DFT results

| Compound | Space group | Case | Theory | Remark | Result |
|---|---|---|---|---|---|
| amorphous In-Zn-O with In:Zn = 1:2 | - | O atom (of a hydroxyl; neighbours Zn at 2.03 Å (which has 4 O), In at 2.20 Å (6 O); H at 0.985 Å; 0.99 Å from the defect) at interstitial H (charge -1; as a hydroxyl; nearest metals Zn at 2.4 Å, In at 2.4 Å, In at 2.8 Å, Zn at 3.0 Å and In at 3.0 Å) | r²SCAN | not checked against measurements; a learned potential made the glass; it may ionize in a larger cell; metals trap two of the electrons, and in HSE06 such forms are almost never as stable as charge +1; without the cell's charged background, about 0.2 eV higher per unit of positive charge; with the core hole its sign may differ | initial-state O 1s core-level binding energy shift relative to the O average in the defect-free film -0.14 eV; defect-induced initial-state shift in the O 1s binding energy of the same atom -0.03 eV |
| amorphous In-Zn-O with In:Zn = 1:1 | - | Zn atom (bonded to 4 O at 1.91 to 2.06 Å), quenched structure 4, no defects | r²SCAN | such values missed their lab check; a learned potential made the glass | C_Q (e²qQ/h) of ⁶⁷Zn 22.3 MHz; electric-field-gradient (EFG) asymmetry η 0.61 |
| an O vacancy in amorphous In-Ga oxide (In:Ga = 1:5) | - | 180-atom sample no. 5 | HSE06 (relaxed in HSE06) + transition-state theory with r²SCAN prefactors | a learned potential made the glass; not checked against measurements | activation energy of the defect diffusion coefficient, charge +2, 100–400 °C 1.48 eV; log10 of the frequency factor D0 for diffusion in cm²/s, charge +2, 100–400 °C -1.3 |
| ZrAu4 | Pnma | r2SCAN-optimized geometry with lattice parameters b < a < c | r²SCAN+SOC + Boltzmann transport with a constant relaxation time | the same calculation in r2SCAN missed its lab check on Hall coefficients for a constant mean free path | ordinary Hall coefficient R0 at 295 K in a weak field parallel to a (negative for electron-like carriers) -6.55 ×10⁻¹⁰ m³/C; ordinary RH (B ∥ b, B → 0, 295 K) -10.6 ×10⁻¹⁰ m³/C; ordinary weak-field Hall coefficient at 295 K with the field along the c axis (negative for electron-like carriers) -4.50 ×10⁻¹⁰ m³/C; orientation-averaged normal Hall coefficient at 295 K (low field, negative for n-type conduction) -7.21 ×10⁻¹⁰ m³/C |
| clean (111) surface of copper | - | methoxo(methyl)bis(methylcyclopentadienyl)hafnium adsorbed on a full inhibitor layer of pyridine (bound by pyridine → C5H4N* + ½ H2; 4.7 per nm²), 1.48 nm² surface unit cell | transition-state theory on rev-vdW-DF2//r²SCAN+rVV10 | not checked against measurements; with estimated vibrations | log10 of the rate coefficient for molecular desorption in s⁻¹ at 150 °C 12.9 |
| Sb-doped wurtzite GaN with Sb on 25% of cation sites | - | fully relaxed, single Ga36Sb12N48 SQS | r²SCAN+rVV10 | not checked against measurements | piezoelectrically stiffened longitudinal sound velocity along the c axis 6.67 km/s |
| polar orthorhombic (Pca21) ZrO2 with Ge on 6.25% of the cation sites, with the dopants filling adjacent cation planes in turn, normal to the polar phase's c axis | - | stress-free, Zr30Ge2O64 cell | r²SCAN+rVV10 | - | ρ 5.982 g cm⁻³; effective frequency of the polar phonons 277 cm^-1 |
| palladium monosilicide (PdSi) | Pnma | Pd-rich by 0.2 at.% | r²SCAN + transition-state theory with r²SCAN vibrations | this method missed its lab check on diffusion in compounds; a lower path may exist | Arrhenius activation energy of the a-axis net-transport diffusion coefficient (not the tracer one) of Pd at 300 °C 1.34 eV; log10 of the mass-transport (non-tracer) diffusion coefficient of Pd along the a axis in cm²/s at 100 °C -24.5; log10 of the mass-transport (non-tracer) diffusion coefficient of Pd along the a axis in cm²/s at 300 °C -18.2; log10 of the mass-transport (non-tracer) diffusion coefficient of Pd along the a axis in cm²/s at 400 °C -16.5; pre-exponential factor of the net-transport (not tracer) diffusion coefficient of Pd along a 4e-07 cm²/s; activation volume ΔV* of the net-transport diffusion coefficient of Pd along a (not the tracer coefficient) -0.61 atomic volumes |
| HfBr4 adsorbed on TiN(111), with a full layer of NH in the places of the next N | - | coverage 1.08 per nm², intact | vdW-DF2 | not checked against measurements; an idealized termination | energy of adsorption, negative when adsorption is favorable -0.55 eV |
| molybdenum phosphide (MoP) | P-6m2 | freestanding 0.84 nm (10-10) film, [1-210] transport at 300 K, asymmetrically terminated film of 6 atomic planes, P-terminated top side decorated with ordered N adatoms at an areal density of 9.7 nm⁻² | PBEsol on rescaled r²SCAN geometries | not checked against measurements | ballistic conductance per width G/W at -0.2 eV relative to the Fermi level 6.77 G₀/nm; ballistic conductance per width G/W at -0.1 eV relative to the Fermi level 5.69 G₀/nm; ballistic conductance per width G/W at +0.1 eV relative to the Fermi level 5.80 G₀/nm; ballistic conductance per width G/W at +0.2 eV relative to the Fermi level 5.78 G₀/nm |
| the reaction AlCpCl* → Al(Cp)* + Cl* on Al-terminated RuAl(100) | - | - | harmonic transition-state theory on RPBE//rev-vdW-DF2 | a lower minimum than the products' lies just after the saddle | log10 of the reverse rate coefficient in s⁻¹ per surface site at 300 °C, for unit coverages of the reacting species 8.9 |
| non-crystalline SiO2 with 4.1 surface OH groups per square nanometer | - | reaction O-H* + Ru(PhEt)(Et-chd) → O-Ru(PhEt)(Et-chd·H)* (Ru(PhEt)(Et-chd) = (1-ethyl-1,4-cyclohexadiene)(ethylbenzene)ruthenium) at a full inhibitor layer of (dimethylamino)trimethylsilane (bound by SiMe3(NMe2) + H* → SiC3H9* + C2H7N; 2.8 per nm²), less one molecule per cell,, 1.45 nm² surface unit cell | rev-vdW-DF2//r²SCAN+rVV10 | not checked against measurements; one patch of a glass that a learned potential made; the slab has a lower form | ΔEr for forming the adsorbed products from the non-interacting reactants 0.03 eV |
| MeCHO adsorbed on amorphous Si2N2O with 1.7 NH2, 3.4 OH and 3.4 NH per nm² | - | intact molecule, surface coverage 0.85 nm^-2 | r²SCAN+rVV10 | one small patch, and a learned potential made the glass; the surface is metastable, as it has a lower form; at best metastable, as a reacted form is lower in r2SCAN+rVV10 | surface deformation energy 3.13 eV; adsorbate deformation energy 2.18 eV; adsorbate-slab interaction energy, excluding deformation energies -6.56 eV; non-local dispersion part of the adsorption energy -0.27 eV |
| diamond cubic silicon | Fd-3m | silicon vacancy (V_Si), spin magnetic moments of 0 and 1 μB in charge states +2 and +1, respectively | HISS | may be wrong, to judge by measurements; such barriers missed their lab check, and real ones can be far lower | height of the crossing point above the initial-state minimum in the configuration coordinate diagram, hole capture at q = +1 0.01 eV; Marcus barrier for hole capture in charge state +1 0.01 eV |
| P42/nmc tetragonal Hf0.5Zr0.5O2, Sr on 3.12% of cation sites, compensating O vacancies on 1.56% of O sites | - | film constrained in plane to the (111) net of the polar phase, biaxially strained by 0%, own lowest-energy orientation, alloy modeled by one Zr16Hf15SrO63 SQS | r²SCAN | not checked against measurements; the tetragonal cell is distorted, and is tetragonal only on average | mean high-frequency relative permittivity 4.83 |
| B2 RhAl | Pm-3m | - | r²SCAN | not checked against measurements | ρλ at constant λ 17.3 ×10⁻¹⁶ Ω m² |